When an ordered monolayer of the sulfonic acid C12H26O3S (R-SO3H → RSO3* + ½ H2, R = dodecyl) on bare Cu(111) (4.55 molecules per nm², 1 per cell) is calculated with rev-vdW-DF2 (remark: this kind of calculation missed its lab check; such changes were mostly too negative), the WF shift vs. uncoated substrate is -1.45 eV.